1. VZr2Se3S3 (P1): r2SCAN meta-GGA density of states within about 0.4 eV of the Fermi level 0.308 states/eV per atom, spin polarisation near the Fermi level 77.90 %, largest spin moment on one atom 1.174 μB